{"formula": "Ta at the Σ11 (332)[1-10] symmetric tilt grain boundary in bcc Mo", "case": "solute replacing Mo at 3.8 Å from the GB plane, coverage of 1 atom per 0.93 nm²", "xc": "r2SCAN", "remark": "this method missed its lab check", "segregation energy from a substitutional site in bulk Mo (negative if bound) [eV]": 0.05}